Calculated properties

Zn2AlNS2 in Cmc21 by PBEsol -> me* 0.21 m₀
C4F6 in R-3m, at 1.5 GPa by TASK (remark: doubtful) -> me* 5.99 m₀
ordered Hg0.6Zn0.4S in Cm by AM05 -> me* 0.07 m₀
Mg2Hg3ZnS6 in P3m1 by EV93 -> me* 0.17 m₀
Cs2N3Cl in P4/mbm by rSCAN -> me* 0.74 m₀
AgCuCdSiS4 in I-4 by r2SCAN -> me* 0.21 m₀
ordered Cs0.25Rb0.25K0.5SrBi in I4mm, -1.6% (001) biaxial strain by r2SCAN -> me* 0.19 m₀
CuAgTlAlS4 in I-4 by mBJ -> me* 0.25 m₀
Rb2HgSe2 in C2/m, keeping the Cs2HgSe2 lattice by PBEsol -> me* 0.34 m₀
C6H14Fe2N4O4Te2 in P-1 by HSE06+D3 (remark: doubtful) -> me* 6.16 m₀
C5H4N2O2 in P21/m, under 2 GPa by HSE06+D3(BJ) -> me* 2.44 m₀
MgAg2ZrSe4 in I-4 by rMS-RPBEl -> me* 0.96 m₀
strontium orthovanadate in C2, +0.8% (001) biaxial strain by SOGGA11 (remark: doubtful) -> me* 2.54 m₀
BaCF in C2/m by r2SCAN -> me* 0.88 m₀
PbZn3Te4 in R3m by r2SCAN -> me* 0.50 m₀
Al3BP4 in R3m by r2SCAN (remark: doubtful) -> me* 0.22 m₀